{"compound": "amorphous In-Ga oxide (In:Ga = 1:5)", "system": "Ga atom (bonded to 4 O; 3.89 Å from the defect) at an O vacancy (charge 0; the missing O was bonded to 1 In and 2 Ga; nearest metals Ga at 1.4 Å, In at 1.7 Å, Ga at 2.6 Å, Ga at 3.5 Å and Ga at 3.5 Å)", "method": "r2SCAN meta-GGA", "remark": "such values missed their lab check; a learned potential made the glass; includes a lasting rearrangement of the glass; the sign means little, as η is near 1", "quadrupole coupling C_Q of ⁷¹Ga [MHz]": 14.3, "field-gradient asymmetry η": 0.90}
{"compound": "Ga vacancy near the SiO2 interface on both polar faces of GaN", "system": "3.3 Å inside GaN from interface 1, SiO2/GaN on the (0001) Ga face", "method": "HSE06 hybrid DFT", "remark": "one site in one model; this method missed its lab check", "transition level above valence band of GaN (0/-1) [eV]": 1.10, "transition level above valence band of GaN (-1/-2) [eV]": 1.66, "transition level above valence band of GaN (-2/-3) [eV]": 2.19}